Crystal  System  Theory  Remark  Result
Si–C bond cleavage by HF in the low-k organosilicate cluster model Si(OSiH3)2(OH)-CH3 in aqueous solution  explicit solvation by 3 further H2O, 1 mol dm⁻³ etchant, by an associative mechanism  ωB97M-V/SMD//B3LYP-D4  this method missed its lab check  G_rel of the reactant complex (RC) at 25 °C, with the infinitely separated reactants set to zero 27.0 kJ/mol; first transition-state Gibbs energy referenced to infinitely separated reactants (silicon–fluorine bond formation and 2 hydrogen transfers, 25 °C) 69.5 kJ/mol; G_rel of the intermediate (adduct, 25 °C, separated reactants as reference) 61.7 kJ/mol; G(TS2) − ΣG(isolated reactants) for Si–C bond breaking with H transfer at 25 °C 171.7 kJ/mol; Gibbs free energy change from the separated reactants to the product complex at 25 °C -82.7 kJ/mol
splitting of the silicon model compound Si(OH)3-SiH3 at the Si-Si bond by the OH⁻ anion in water  explicit solvation by 2 further H2O, 1 mol dm⁻³ etchant, by an associative mechanism  ωB97M-V/SMD//B3LYP-D4  this method missed its lab check  G_rel of the reactant complex (RC) at 25 °C, with the infinitely separated reactants set to zero -25.1 kJ/mol; ΔG‡(TS1) vs. separated reactants (Si–O formation + H transfer, 25 °C) 20.7 kJ/mol; ΔG for forming the first intermediate, an adduct, from the separate reactants at 25 °C 0.8 kJ/mol; free energy of the Si–Si cleavage transition state TS2 at 25 °C relative to the reactants at infinite separation 1.6 kJ/mol; G(INT2) − G(separated reactants) at 25 °C (bond broken, new group on the center) -35.4 kJ/mol; free energy of the third activated complex (H transfer) relative to the sum of the individual reactant free energies at 25 °C -30.1 kJ/mol
HF2⁻-induced rupture of the Ge–Ge bond in the model germanium cluster GeH2(GeH3)-GeH3 in water with NH4⁺ present  3 additional explicit water molecules, 1 M preassociated etchant, direct pathway without adduct formation  ωB97M-V/C-PCM//B3LYP-D4  this method missed its lab check  G_rel of the reactant complex (RC) at 25 °C, with the infinitely separated reactants set to zero 43.6 kJ/mol; Gibbs energy of the first intermediate relative to the separated reactants (with the bond broken and a new group on the center, 25 °C) 156.9 kJ/mol; G(INT2) − G(separated reactants) at 25 °C (bond broken, new group on the center) 164.6 kJ/mol; Gibbs free energy change from the separated reactants to the product complex at 25 °C 47.4 kJ/mol
H3O⁺-promoted acid hydrolysis of the B–O bond of the B(OH)2–OSi(OH)3 cluster in water (model of borosilicate glass)  explicit solvation by 3 further H2O, 1 mol dm⁻³ etchant, by an associative mechanism  ωB97M-V/SMD//B3LYP-D4  this method missed its lab check; probably too high, as the hydronium must stay beside the bond  G_rel of the reactant complex (RC) at 25 °C, with the infinitely separated reactants set to zero 33.3 kJ/mol; ΔG_TS1 relative to the sum of the isolated reactants (B–O bond making, T = 25 °C) 59.0 kJ/mol; ΔG for forming the first intermediate, an adduct, from the separate reactants at 25 °C 54.3 kJ/mol; G_rel of intermediate 2 (adduct, 25 °C, reference: reactants at infinite separation) 62.8 kJ/mol; Gibbs free energy of TS3 (B-O bond cleavage and H transfer) relative to the separated reactants at 25 °C 75.5 kJ/mol; Gibbs free energy change from the separated reactants to the product complex at 25 °C 37.0 kJ/mol
the aqueous cleavage of the Si-Si bond of Si(OH)3-SiH3 (a cluster model of silicon) by water (helped by HF)  3 further explicit waters, etchant at 1 mol/L, associative path  ωB97M-V/C-PCM//B3LYP-D4  this method missed its lab check  G_rel of the reactant complex (RC) at 25 °C, with the infinitely separated reactants set to zero 21.9 kJ/mol; G_rel of the intermediate (adduct, 25 °C, separated reactants as reference) 66.8 kJ/mol; second transition-state free energy at 25 °C for silicon–silicon bond cleavage with 5 hydrogen transfers, referenced to infinitely separated reactants 112.4 kJ/mol; Gibbs free energy change from the separated reactants to the product complex at 25 °C -92.5 kJ/mol
the aqueous oxidation of the Ge-Si bond of Ge(OH)2F-SiH3 (a cluster model of SiGe) by H2O2  3 further explicit waters, etchant at 1 mol/L, multistep oxidation  ωB97M-V/SMD//B3LYP-D4  this method missed its lab check  G_rel of the reactant complex (RC) at 25 °C, with the infinitely separated reactants set to zero 22.0 kJ/mol; Gibbs energy at 25 °C of intermediate 1 (bond not yet cleaved) with respect to the infinitely separated reactants 28.8 kJ/mol; ΔG‡ of the second TS (Ge–Si scission with H transfer, 25 °C) measured from the separated reactants 35.2 kJ/mol; second-intermediate free energy ΔG measured from the separate reactants at 25 °C (bond ruptured, nothing bound in its place) -22.3 kJ/mol; Gibbs energy of the third intermediate relative to the separated reactants (with the bond broken and nothing in its place, 25 °C) -40.7 kJ/mol; Gibbs energy of the fourth transition state relative to the separated reactants (Ge-O forms, O-O breaks and 3 H transfers, 25 °C) 54.8 kJ/mol
aqueous-phase acidic hydrolysis of the silicon–nitrogen bond by H3O⁺ in silicon nitride modeled as the Si(NH2)2F-NHSiH3 cluster  explicit solvation by 2 further H2O, 1 mol dm⁻³ etchant, by an associative mechanism  PBE0-D3(BJ)/SMD//B3LYP-D4  this method missed its lab check  G_rel of the reactant complex (RC) at 25 °C, with the infinitely separated reactants set to zero -18.6 kJ/mol; ΔG_TS1 relative to the sum of the isolated reactants (Si–O bond making, T = 25 °C) -4.8 kJ/mol; ΔG for forming the first intermediate, an adduct, from the separate reactants at 25 °C -24.0 kJ/mol; TS2 free energy vs. free reactants (3 H transfers, 25 °C) -19.6 kJ/mol; G_rel of intermediate 2 (adduct, 25 °C, reference: reactants at infinite separation) -81.4 kJ/mol; Gibbs free energy of TS3 (Si-O bond formation) relative to the separated reactants at 25 °C -53.1 kJ/mol
Si–H bond cleavage in the silicon cluster model SiH(SiH3)2-H by HF2⁻ in aqueous solution  explicit solvation by 3 further H2O, 1 mol dm⁻³ etchant, by an associative mechanism  ωB97M-V/SMD//B3LYP-D4  this method missed its lab check  G_rel of the reactant complex (RC) at 25 °C, with the infinitely separated reactants set to zero 30.0 kJ/mol; first transition-state Gibbs energy referenced to infinitely separated reactants (silicon–fluorine bond formation and 2 hydrogen transfers, 25 °C) 70.8 kJ/mol; G_rel of the intermediate (adduct, 25 °C, separated reactants as reference) 63.9 kJ/mol; G_rel of the second TS (Si–H bond rupture with H transfer, 25 °C, zero at the isolated reactants) 76.8 kJ/mol; Gibbs free energy change from the separated reactants to the product complex at 25 °C -45.0 kJ/mol
aqueous cleavage of the Si-C bond of Si(OH)3-CH2OH (a cluster model of a low-k film, as made or after a plasma) by HF  explicit solvation by 3 further H2O, 1 mol dm⁻³ etchant, by an associative mechanism  ωB97M-V/C-PCM//B3LYP-D4  this method missed its lab check  G_rel of the reactant complex (RC) at 25 °C, with the infinitely separated reactants set to zero 25.6 kJ/mol; first transition-state Gibbs energy referenced to infinitely separated reactants (silicon–fluorine bond formation and 3 hydrogen transfers, 25 °C) 72.5 kJ/mol; G_rel of the intermediate (adduct, 25 °C, separated reactants as reference) 15.3 kJ/mol; Gibbs free energy of TS2 (Si–C bond cleavage with 4 H transfers) relative to the separated reactants at 25 °C 156.2 kJ/mol; Gibbs free energy change from the separated reactants to the product complex at 25 °C -120.9 kJ/mol
Ge(SiH3)2F-H + HF (Ge-H cleavage in water, SiGe cluster model)  explicit solvation by 3 further H2O, 1 mol dm⁻³ etchant, by an associative mechanism  ωB97M-V/C-PCM//B3LYP-D4  this method missed its lab check  G_rel of the reactant complex (RC) at 25 °C, with the infinitely separated reactants set to zero 25.6 kJ/mol; G_rel of the intermediate (adduct, 25 °C, separated reactants as reference) 52.6 kJ/mol; G_rel of the second TS (Ge–H bond rupture with H transfer, 25 °C, zero at the isolated reactants) 129.7 kJ/mol; Gibbs free energy change from the separated reactants to the product complex at 25 °C -3.8 kJ/mol
aqueous cleavage of the Al-O bond of Al(OH)2(H2O)-OAl(OH)2(H2O) (a cluster model of Al2O3) by oxalic acid  3 additional explicit water molecules, 1 M etchant, pathway in which the metal first binds the incoming group  LC-ωPBE-D3(BJ)/SMD//B3LYP-D4  this method missed its lab check; includes the metal's uptake of water; the metal may hold too few waters; forms with a further bridge, which can be much lower, were left out  G_rel of the reactant complex (RC) at 25 °C, with the infinitely separated reactants set to zero -7.6 kJ/mol; first transition-state Gibbs energy referenced to infinitely separated reactants (aluminum–oxygen bond formation and 2 hydrogen transfers, 25 °C) 8.7 kJ/mol; free-energy difference at 25 °C (first intermediate, with the bond intact and a non-water entering group attached to the metal, minus separated reactants) -39.5 kJ/mol; Gibbs free energy change at 25 °C from the separated reactants to the second intermediate, with the bond intact and a new non-water ligand on the metal center -106.4 kJ/mol; ΔG(TS3, Al–O cleavage) vs. separated reactants at 25 °C -26.2 kJ/mol; Gibbs free energy change from the separated reactants to the product complex at 25 °C -64.1 kJ/mol
the aqueous cleavage of the Si-N bond of Si(OH)3-N(CH3)2 (a cluster model of SiCN) by acid hydrolysis with H3O⁺  3 further explicit waters, etchant at 1 mol/L, associative path  ωB97M-V/C-PCM//B3LYP-D4  this method missed its lab check  G_rel of the reactant complex (RC) at 25 °C, with the infinitely separated reactants set to zero -34.0 kJ/mol; ΔG_TS1 relative to the sum of the isolated reactants (Si–O bond making, T = 25 °C) -24.0 kJ/mol; G_rel of the intermediate (adduct, 25 °C, separated reactants as reference) -27.2 kJ/mol; G(TS2) − ΣG(isolated reactants) for Si–N bond breaking with 4 H transfers at 25 °C 6.6 kJ/mol; Gibbs free energy change from the separated reactants to the product complex at 25 °C -103.3 kJ/mol
Ge-H bond scission by HF in GeH(GeH3)2-H (a Ge model cluster) in water  3 additional explicit water molecules, 1 M etchant, direct pathway without adduct formation  r²SCAN-D4/SMD//B3LYP-D4  this method missed its lab check  G_rel of the reactant complex (RC) at 25 °C, with the infinitely separated reactants set to zero 28.5 kJ/mol; activation free energy ΔG‡ for Ge–H scission with Ge–F bond formation and 4 H transfers at 25 °C (referenced to infinitely separated reactants) 128.6 kJ/mol; Gibbs free energy change from the separated reactants to the product complex at 25 °C 22.0 kJ/mol
the aqueous cleavage of the V-O bond of VO(OH)2-OVO(OH)2 (a cluster model of V2O5) by OH⁻  3 further explicit waters, etchant at 1 mol/L, hydrolysis  r²SCAN-D4/SMD//B3LYP-D4  this method missed its lab check; includes the metal's uptake of water; the metal may hold too few waters; forms with a further bridge, which can be much lower, were left out  G_rel of the reactant complex (RC) at 25 °C, with the infinitely separated reactants set to zero -72.9 kJ/mol; Gibbs energy of the activated complex for vanadium–oxygen bond rupture minus that of the isolated reactants at 25 °C -27.7 kJ/mol; Gibbs free energy change from the separated reactants to the product complex at 25 °C -49.6 kJ/mol
Si–F bond cleavage in Si(OH)3-F by H3PO4 in aqueous solution  explicit solvation by 3 further H2O, 1 mol dm⁻³ etchant, by an associative mechanism  ωB97M-V/SMD//B3LYP-D4  this method missed its lab check  G_rel of the reactant complex (RC) at 25 °C, with the infinitely separated reactants set to zero 15.3 kJ/mol; ΔG_TS1 relative to the sum of the isolated reactants (Si–O bond making, T = 25 °C) 34.9 kJ/mol; G_rel of the intermediate (adduct, 25 °C, separated reactants as reference) 30.0 kJ/mol; ΔG‡ of the second TS (Si–F scission with H transfer, 25 °C) measured from the separated reactants 69.5 kJ/mol; Gibbs free energy change from the separated reactants to the product complex at 25 °C 36.6 kJ/mol
oxidative attack of H2O2 on the Ge–Si bond of the GeH(OH)2–SiH3 cluster model of SiGe in water  3 additional explicit water molecules, 1 M etchant, stepwise oxidation  LC-ωPBE-D3(BJ)/SMD//B3LYP-D4  this method missed its lab check  G_rel of the reactant complex (RC) at 25 °C, with the infinitely separated reactants set to zero 23.0 kJ/mol; Gibbs energy at 25 °C of intermediate 1 (bond not yet cleaved) with respect to the infinitely separated reactants 87.4 kJ/mol; ΔG‡ of the second TS (Ge–Si scission with H transfer, 25 °C) measured from the separated reactants 104.6 kJ/mol; second-intermediate free energy ΔG measured from the separate reactants at 25 °C (bond ruptured, nothing bound in its place) 62.0 kJ/mol; Gibbs energy of the third intermediate relative to the separated reactants (with the bond broken and nothing in its place, 25 °C) 67.5 kJ/mol; Gibbs energy of the fourth transition state relative to the separated reactants (Si-O breaks and 3 H transfers, 25 °C) 85.0 kJ/mol